*MoO₂Br₂ → *MoOBr₂ + *O on Mo(110) predosed with boron to 23.2 atoms nm⁻², 1.12 nm² cell; rev-vdW-DF2 (remark: this method missed its lab check on clean surfaces' barriers; a ligand has nearly left the adsorbed molecule); transition-state energy relative to the adsorbed reactant 0.30 eV
the aqueous reaction CH3COOH + Zr(OH)3(OZr(OH)3) → Zr(OH)3(OC(O)(CH3)) + Zr(OH)4, undissociated molecules at 1 mol/L in pure water, no explicit solvent; DLPNO-CCSD(T)/CBS//B3LYP-D4 plus ωB97M-V/SMD solvation (remark: checked against only a few measurements); free-energy change ΔG from reactants to products at 25 °C 16.2 kJ/mol
interstitial hydrogen near the interface between amorphous Al₂O₃ and the underlying amorphous Si₃N₄, 2.3 Å into the amorphous Si3N4 from interface 2, bonded to 1 N at charge +1, bonded to 1 Al + 1 Si at charge -1, Fermi level at the VBM of amorphous Si3N4, against H2 molecules; hybrid DFT (HSE06) (remark: one site in one model; the H stays a proton, with its electrons on the stack's own atoms; not checked against measurements); defect formation energy E_f for q = 0 1.81 eV
hexagonal La2O3 in P-3m1, C on O's site, net spin 1 μB at charge +5 and 0 μB at charge +4, in a metastable form at charge +4; hybrid DFT (HSE06) (remark: one charge is never the lowest (negative U); an unsure charge correction; the host also self-traps holes; such energies were too low in their lab check); E_em^vert (h⁺ capture, initial q = +4) 0.82 eV; vertical optical transition energy for hole ionization at q = +5 3.95 eV